Simulation summary

r2SCAN gives ordered In0.125Ga0.875As [F-43m] a mean ε∞ of 11.99.